Crystal & Case & Method & Remark & Surface stress along the 5.04 Å cell edge (tensile positive) [N/m] & Surface stress perpendicular to the 5.04 Å cell edge (tensile positive) [N/m] & Magnitude of the surface shear stress along the 5.04 Å cell edge [N/m] \\
\hline
a free-standing (110) film of 6 cation layers cut from tetragonal (P42/nmc) HfO2 & indexed on a 3.6 × 3.6 × 5.2 Å cell, with 1 NH3 taken up on each face per 26 Å² cell & r2SCAN+rVV10 & not checked against measurements; it may have no barrier to the lower form; only metastable & -1.09 & -0.03 & 0.01 \\